{"formula": "the reactant complex of the gas-phase abstraction Cu(acac)2 + Cl → Cu(CH3C(O)CHC(CH2)O)(acac) + HCl", "case": "triplet; acac: acetylacetonate", "xc": "ωB97M-V//ωB97X-D3(BJ)", "remark": "not checked against measurements", "H − H(separated reactants) at 298 K [kJ/mol]": -89.4}
{"formula": "2H-MoS2 (P63/mmc) with Zr on 12.5% of the Mo sites (2.3×10²¹ cm⁻³)", "case": "bulk layered crystal, periodic array of neutral dopants, at the undoped r2SCAN+rVV10 lattice, no spin-orbit coupling", "xc": "LAK on r2SCAN+rVV10 geometries", "remark": "not checked against measurements", "doping-induced shift of the lowest level of the split conduction band edge [eV]": 0.090, "unfolded spectral weight of the lowest component of the split conduction band minimum [%]": 66, "doping-induced shift of the second-lowest level of the split conduction band edge [eV]": 0.200, "fraction of conduction-band-edge spectral weight in the second lowest of the split levels [%]": 19}
{"formula": "Rh", "sg": "Fm-3m", "case": "brittle cleavage along a (111) sheet of Sn solutes occupying Rh lattice sites, Sn at the cleaved surface after relaxation, Sn areal density 4.0 nm⁻², i.e. 1 per 4 in-plane primitive cells, uncharged cell, interlayer spacing 2.19 Å at the cut", "xc": "r²SCAN", "QTAIM atomic charge q(Sn) [e]": 0.67, "shortest Sn-Rh interatomic distance [angstrom]": 2.721, "height of tin relative to the outermost substrate atom [angstrom]": 0.43}
{"formula": "F/Si0.5Ge0.5(100)-(2×1) at a coverage of one F on each dimer atom", "case": "etch step (*Si)SiF3 + *Ge-F → *Si-*Ge + SiF4(g), where the two that stay were already bonded before the step (SiF4 leaving, with a neighbour's F; once the site has reacted with 2 F2), Si site with initial bond lengths Si–F 1.56, 1.58, 1.60 Å and Si–Si 2.33 Å, 2.33 Å bond cleaved, 1.22 nm² cell", "xc": "HSE06-D3(BJ)//r2SCAN+rVV10", "remark": "its k-points omit Γ, so the gap may be too wide; may include the relief of strain in an etched pit; one random arrangement of the alloy", "calculated HOMO–LUMO gap of the thin slab after the step (including surface states, any gaseous product removed) [eV]": 1.63, "highest occupied energy level of the slab relative to vacuum after the reaction step and removal of any gaseous product [eV]": -7.11, "lowest unoccupied energy level of the slab relative to vacuum after the reaction step and removal of any gaseous product [eV]": -5.48}